Compound, Symmetry, Theory, Volume [Å³/atom]
PrHf4N6, Cmcm, DFT (r2SCAN), 12.8
LuZr5Ge4, P4/m, DFT (r2SCAN), 19.9
MgGeAs2, I-42d, hybrid DFT (HSE06), 24.7
Ba7CaCu16O16, I-42m, r2SCANh, 16.0
AuSc7Mo12O48, P1, DFT (r2SCAN), 18.0
ordered Zr0.5Ti1.5Ge, I4mm, DFT (r2SCAN), 17.4
SrIn2, P63/mmc, r2SCAN+rVV10, 29.2
CaLaFeTiO6, Pc, DFT (r2SCAN), 11.7